{"compound": "Si2TaTi", "space_group": "Pmmm, no. 47", "method": "GGA-PBEsol", "lowest optical phonon at the zone centre (negative if imaginary) [cm⁻¹]": -50.99}
{"compound": "CHfNV", "space_group": "R3m, no. 160", "method": "LAK", "remark": "doubtful: it includes the strain energy of another functional's geometry", "energy of formation [eV/atom]": -1.06}
{"compound": "alpha-manganese(II) telluride", "space_group": "P63/mmc, no. 194", "system": "+2.4% (0001) biaxial strain", "method": "SCAN", "largest spin moment on one atom [μB]": 4.162, "experiment": "unstrained MnTe (NiAs type, P63/mmc): ordered moment = 5 μB (for Mn)"}
{"compound": "Hf3Ti2Ga3", "space_group": "P63/mcm", "system": "-0.8% biaxial strain in the (0001) plane", "method": "PET-OMat-S (machine-learned potential)", "volume [Å³/atom]": 18.1}
{"compound": "Cr3Fe3Sn2", "space_group": "Amm2", "method": "GGA-PBEsol", "energy of formation [eV/atom]": 0.16}
{"compound": "InGaPSb", "space_group": "P3m1", "system": "+1.2% biaxial strain in the (0001) plane", "method": "PET-OMat-S (machine-learned potential)", "lowest optical phonon at the zone centre (negative if imaginary) [cm⁻¹]": 45.44}
{"compound": "AgGeZr", "space_group": "I4/mmm, no. 139", "method": "rSCAN", "density of states within about 0.2 eV of the Fermi level [states/eV per atom]": 0.265}
{"compound": "CrN3NbTi", "space_group": "P3m1, no. 156", "system": "+1% (11-20) biaxial strain", "method": "PET-OMat-S (machine-learned potential)", "volume [Å³/atom]": 9.9}
{"compound": "CaO2Zn", "space_group": "P-4m2, no. 115", "system": "+0.75% (001) biaxial strain", "method": "PBE0@PBE", "theoretical smallest direct gap [eV]": 4.165}
{"compound": "Ag2CuSn", "space_group": "P-6m2, no. 187", "system": "12 GPa", "method": "LDA", "density of states within about 0.2 eV of the Fermi level [states/eV per atom]": 0.286}
{"compound": "Al2BiSb", "space_group": "R3m, no. 160", "method": "PET-OMAD-S (machine-learned potential)", "volume [Å³/atom]": 30.5}
{"compound": "rocksalt hafnium monocarbide", "space_group": "Fm-3m, no. 225", "method": "LAK", "density of states within about 0.2 eV of the Fermi level [states/eV per atom]": 0.108}
{"compound": "Si4TaZr", "space_group": "Amm2, no. 38", "method": "GGA-PBEsol", "density [g/cm³]": 6.875, "mean distance to the nearest neighbour [Å]": 2.544, "lattice constant a [Å]": 3.630, "lattice constant b [Å]": 3.614, "lattice constant c [Å]": 14.15, "mean distance from the Ta site to its 10 nearest neighbours [Å]": 2.706}
{"compound": "Al6AsP5", "space_group": "Pmm2, no. 25", "method": "GFN1-xTB (tight binding)", "lowest optical phonon at the zone centre (negative if imaginary) [cm⁻¹]": 68.83}
{"compound": "hexagonal close-packed nickel", "method": "EAM (force field)", "elastic constant C44 [GPa]": 55.40, "Poisson's ratio (Hill average)": 0.297, "longitudinal speed of sound in a polycrystal [km/s]": 5.357, "transverse speed of sound in a polycrystal [km/s]": 2.876, "elastic Debye temperature [K]": 430.0, "experiment": "Ni (Fm-3m): longitudinal speed of sound = 5.63 km/s (293 K, isotropic solid), transverse speed of sound = 3078 m/s (293 K, unmagnetized, hard), Debye temperature = 456 K (calorimetric, low-temperature limit); Ni (fcc, Fm-3m): Poisson's ratio = 0.3 (298 K)"}
{"compound": "CaCo2Zn9", "space_group": "P6/mmm, no. 191", "method": "GGA-PBEsol", "volume [Å³/atom]": 14.6}